DFT results

compound & space group & system & functional & total magnetic moment per atom [μB per atom] \\
\hline
MnFeHfSi$_{2}$ (100) surface & I$\bar{4}$m2 & 3.7 Å thick layer & DFT (r2SCAN) & 0.76 \\
samarium(III) sulfide (001) surface & Pnma & 7.5 Å thick layer & DFT-PBEsol & 2.00 \\